[PBE+D3(BJ)] ordered In0.5Ga0.5AlO3 (R3): E_form = -2.36 eV/atom
[r2SCAN+D3(BJ)] CdI2-type MgI2: calculated minimum direct energy gap = 4.532 eV
[PBE] ScZr (P3m1), neutral zirconium-on-scandium antisite (site 3 of 5), cell size N_atoms = 40: average outward relaxation of the first-neighbor shell around the defect = -0.007 Å, largest displacement of a host atom = 0.021 Å
[PBE] In2Sc2Cd2O7N (R3m), long dopant–dopant distance: total spin moment per cell = 2 Bohr magnetons, highest spin moment of any atom = 0.592 Bohr magnetons
[PBEsol] CoNi2Al3 (P2_1/m): separation of the closest pair of atoms = 2.447 Å
[PBE] Bi2O2Se (101) (I4/mmm), film 11.1 angstroms in thickness: ionisation energy = 4.48 eV [experiment: Bi2O2Se (I4/mmm): ionisation energy 5.1 eV (n-type, valence band level)]
[PBEsol] famatinite-type Cu3SbSe4: density of states N(E) averaged over approximately EF ± 0.4 eV = 0.392 states/eV per atom
[r2SCAN] Pb4FeRuTa2O12 (I4/mmm): magnetic moment per atom = 0.30 μB per atom
[LDA] ordered Cs2Sn0.5Ge0.5I3.5Cl2.5 (P1): electron effective mass m* = 0.40 m₀
[r2SCAN] Ga2NAs (11-20) (P3m1), film 3.6 angstroms in thickness: ionisation energy = 5.53 eV
[r2SCAN] LuS (10-10) (P6_3/mmc), film 12.5 angstroms in thickness: work function = 3.83 eV
[PBE] Ir2ZnB2 (I4/mmm), (101) surface, 8.7 Å film: calculated Eg = 0.00 eV
[SevenNet-0 (machine-learned potential)] In2AlSb3 (P3m1), neutral indium vacancy defect (site 1 of 4), supercell size: 36 atoms, reference: pure elements: defect formation enthalpy ΔHf = 1.16 eV
[PET-MAD-S 1.6 (machine-learned potential)] WSnS2Te2 (Imm2): GH = 17.42 GPa, isotropic Young's modulus in the Voigt–Reuss–Hill (VRH) scheme = 43.82 GPa
[PBE] TaNbP2 (P-6m2): E_form = -1.00 eV/atom
[AM05] InCu2Sb (P-6m2), (11-20) surface, 12.6 Å film: calculated Eg = 0.00 eV
[r2SCAN] 2H-SiC (P63mc), neutral Si vacancy, 36-atom cell (remark: doubtful): total spin moment per cell = 2 Bohr magnetons
[PET-OMAD-S (machine-learned potential)] MoReS2Te2 (Imm2), neutral rhenium interstitial, supercell size: 24 atoms, reference: pure elements: defect formation enthalpy ΔHf = 3.54 eV
[LDA] CoAgAl2 (P4/mmm) (remark: doubtful: it includes the strain energy of another functional's geometry): E_form = -0.39 eV/atom
[HSE06@PBE] alpha-SnSe (Pnma): calculated Eg = 0.98 eV [experiment: band gap 0.9 eV (Pnma, indirect)]
[LDA] ordered In0.5Ga0.5Se (P3m1), two-dimensional (2D) nanosheet, 1-layer-thick film: cleavage energy Ecl = 0.16 J/m2
[PBEsol] Fe3Pt, (111) slab, thickness: approx. 9 Å: magnetic moment per atom = 2.20 μB per atom
[PBE] Si2CGe (P3m1), neutral germanium vacancy defect (site 2 of 3), cell size N_atoms = 36: density of states N(E) averaged over approximately EF ± 0.4 eV = 0.159 states/eV per atom
[PBE] Si3Ge2Sn (11-20) (P3m1), 6.0 Å film with H-terminated surfaces: ionisation energy = 4.72 eV
[PBE] FePtNi2 (Cmmm), Pd substituting for Ni, 25% Pd: density of states N(E) averaged over approximately EF ± 0.4 eV = 0.987 states/eV per atom, DOS spin polarization near EF = -55.02 %, total spin moment per cell = 8.795 Bohr magnetons, highest spin moment of any atom = 2.943 Bohr magnetons
[MS2] BN, neutral nitrogen vacancy defect in a sheet, cell size N_atoms = 32: ionisation energy = 3.07 eV
[PET-OMat-S (machine-learned potential)] InAlO3 (Cm), neutral In-on-Al antisite (6-fold site), 30-atom cell, from the pure elements: defect formation enthalpy ΔHf = 3.37 eV
[PBEsol] NbMn (010) (Cmmm), film 8.9 angstroms in thickness: mean distance to the closest neighbouring atom = 2.527 Å, extent of the slab's atomic coordinates along the surface normal = 6.886 Å, separation of the closest pair of atoms = 2.483 Å
[PBEsol] LiZnP, (110) film, about 8 Å thick, with Cu for the outermost Li: mean distance to the closest neighbouring atom = 2.378 Å, separation of the outermost nuclei along the surface normal = 6.305 Å, nearest-neighbor distance between a substituted site and the rest of the film = 2.300 Å
[PBE] orthorhombic perovskite BaTiO3, substitutional chlorine on the oxygen site (next to 1 Ti), 16.7% Cl doping, +0.5% biaxial strain in the (001) plane: lattice constant a = 4.002 Å, length of lattice vector b = 5.839 Å, lattice parameter c = 6.231 Å, average distance from the impurity site to its closest neighbour = 2.429 Å, change in cell volume per atom = 6.515 %
[PET-OMat-S (machine-learned potential)] Ga2AlB2P5 (R3m) (remark: without LO-TO splitting): highest Γ-point phonon frequency = 749 cm^-1
[PBEsol] Al3S4 (Fd-3m), neutral aluminum vacancy defect (4-fold site), 56-atom host supercell, Al-rich regime (remark: doubtful): defect formation enthalpy ΔHf = -2.32 eV